Computed values

Q: What does r²SCAN give for Na₃Y₄AgSe₄S₄ in C2/m?
A: The cell volume per atom is 24 Å^3/atom.

Task: estimate the r²SCAN result for Mn5Si2 in P41212.
Answer: E_form -0.2 eV per atom